crystal, case, method, remark, result
pre-reaction complex of the gas-phase ligand exchange ReF6 + Al(CH3)3 → Re(CH3)F5 + Al(CH3)2F, spin doublet, ωB97X-D3(BJ), -, entropy relative to the separated reactants at 298 K and 1 bar -132.6 J/(mol K); Hirshfeld fragment charge (first reactant) 0.21 e; excess of spin-up over spin-down electrons on the first reactant's atoms 1.00
the product complex of the gas-phase ligand exchange AlH(CH3)2 + AlI3 → AlH(CH3)I + Al(CH3)I2, singlet, ωB97X-D3(BJ), -, entropy relative to the separated reactants at 298 K and 1 bar -170.1 J/(mol K); interatomic distance of the additional Al···Al contact between the reactants 2.84 Å; bond order from Mayer analysis of the extra Al···Al contact between the two reacting species 0.20; length of the additional Al-I bond between the two reactants 2.62 Å; Mayer bond order of the extra aluminum–iodine bond connecting the two reactant fragments 0.68; length of the additional H-Al bond between the two reactants 1.70 Å
product complex of the vapor-phase ligand redistribution WCl5 + Si2H6 → WHCl4 + SiH3SiH2Cl, spin doublet, ωB97X-D3(BJ), -, entropy relative to the separated reactants at 298 K and 1 bar -147.0 J/(mol K); Hirshfeld fragment charge (first reactant) -0.11 e; excess of spin-up over spin-down electrons on the first reactant's atoms 1.01
"reactant complex (RC) for TiI4 + CH3CH(CH3)OH → Ti(CH3CH(CH3)O)I3 + HI (protolysis, gas phase)", singlet state, ωB97X-D3(BJ), -, entropy relative to the separated reactants at 298 K and 1 bar -164.3 J/(mol K); Hirshfeld fragment charge (first reactant) -0.20 e
pre-reaction complex of the gas-phase ligand exchange AlCl3 + SiH(CH3)3 → AlHCl2 + SiCl(CH3)3, singlet state, ωB97X-D3(BJ), -, entropy relative to the separated reactants at 298 K and 1 bar -140.9 J/(mol K); length of the additional Al-Si bond between the two reactants 3.08 Å; Mayer bond order of the extra aluminum–silicon bond connecting the two reactant fragments 0.16; Hirshfeld fragment charge (first reactant) -0.23 e
pre-reactive complex of the abstraction MoO2Br2 + H → MoO2Br + HBr in the gas phase, spin doublet, ωB97X-D3(BJ), -, entropy relative to the separated reactants at 298 K and 1 bar -91.0 J/(mol K); length of the additional Mo-H bond between the two reactants 1.85 Å; Mayer bond order of the extra molybdenum–hydrogen bond connecting the two reactant fragments 0.51; Hirshfeld fragment charge (first reactant) -0.03 e; excess of spin-up over spin-down electrons on the first reactant's atoms 0.81
the reactant complex of the gas-phase ligand exchange RhCl3 + AlI3 → RhCl2I + AlClI2, singlet, ωB97X-D3(BJ), a ground state's spin is unsure, entropy relative to the separated reactants at 298 K and 1 bar -162.0 J/(mol K)
pre-reaction complex of the gas-phase ligand exchange SiH2Cl2 + AlI3 → SiHCl2I + AlHI2, singlet state, ωB97X-D3(BJ), -, entropy relative to the separated reactants at 298 K and 1 bar -154.4 J/(mol K); length of the additional Cl-Al bond between the two reactants 2.44 Å; Mayer bond order of the extra chlorine–aluminum bond connecting the two reactant fragments 0.46; Hirshfeld fragment charge (first reactant) 0.20 e